Formula  Symmetry  Case  Functional  Remark  Result  experiment
CdMn2ZnS4  Pm  -  DFT-PBE  not the ground state  average nearest-neighbor distance at the 4-coordinate S site 2.450 Å  -
Ni<sub>5</sub>PdPt<sub>3</sub>Fe<sub>3</sub>  Pm  -  DFT-PBE  -  average volume per atom 13 Å^3/atom  -
Ge<sub>2</sub>CO<sub>2</sub>  I-4m2  (001) plane strained biaxially by +1%, remaining dimensions unchanged  PBE+D3(BJ)  -  lowest optical phonon frequency at Γ (imaginary shown as negative) 163.6 cm⁻¹; relative permittivity ε<sub>r</sub> (electronic contribution, averaged over directions) 5.078  -
FeB<sub>2</sub>N<sub>3</sub>  R32  AFM, alternating (10-10) planes  DFT (LDA)  -  theoretical band gap 0.0 eV  -
Sn<sub>8</sub>HgAu  C222  under uniaxial strain of -1.6% in the [100] direction  PET-MAD-S 1.6 (machine-learned potential)  -  strain energy E<sub>s</sub> 0.837 meV/atom; uniaxial tensile stress (negative in compression) -0.628 GPa  -
WHf<sub>2</sub>C<sub>3</sub>  I4/mmm  -  MACE-MPA-0 (machine-learned potential)  -  compression modulus 330 GPa  -
Si<sub>11</sub>C  Cm  -  WC  -  density of states within about 0.4 eV of the Fermi energy 0.081 states/eV per atom  -
rutile HfO2  P42/mnm  -  DFT-PBE  -  theoretical band gap 3.9 eV  HfO2 (phase not stated): band gap 5.8 eV (approximate value)
Mo<sub>3</sub>HfN<sub>4</sub>  P2/m  -  PET-MAD-S 1.6 (machine-learned potential)  -  average volume per atom 10 Å^3/atom  -
PdCoNi<sub>2</sub>  P4/mmm  -  DFT-PBE  -  lowest optical phonon frequency at Γ (imaginary shown as negative) 115.8 cm⁻¹  -
Ge5SiN8  I-4  -  PBE0@PBE  -  theoretical E<sub>g</sub> (direct) 4.543 eV  -
Nb<sub>2</sub>TaN<sub>3</sub>  P-6m2  -  MACE-MPA-0 (machine-learned potential)  -  average volume per atom 11 Å^3/atom  -
Ni<sub>3</sub>IrGe<sub>2</sub>Si<sub>2</sub>  Pm  -  DFT (LDA)  -  density of states within about 0.2 eV of the Fermi energy 0.278 states/eV per atom  -
rhombohedral SbI3  R-3  -0.5% biaxial strain in the (0001) plane  DFT-PBE  -  theoretical E<sub>g</sub> (direct) 2.032 eV  unstrained SbI3 (R-3): band gap 2.2 eV
AlPSe<sub>3</sub>  R-3  -  DFT (LDA)  doubtful: it includes the strain energy of another functional's geometry  E<sub>f</sub> -0.3 eV atom⁻¹  -
ordered Zr<sub>0.5</sub>Hf<sub>0.5</sub>O<sub>2</sub>  C2/m  -  DFT-HSE06  -  theoretical band gap 5.8 eV  -